Simulation summary

We ran one-shot HSE06 on r2SCAN+rVV10 orbitals and geometries on a free-standing (111) film of 6 cation layers cut from monoclinic (P21/c) ZrO2 (bare, doped with 1 Ge for Zr per 49 Å² cell, dopants in the outermost cation layer) (remark: not checked against measurements; includes a lasting rearrangement of the host) and found that its energy of solution of germanium from rutile GeO2, forming monoclinic ZrO2 is 0.197 eV per Ge.